TaPtS4 (space group P2/m) was studied in PBE+D3(BJ), where its average DOS within approximately ±0.2 eV of the Fermi level equals 0.559 states/eV per atom.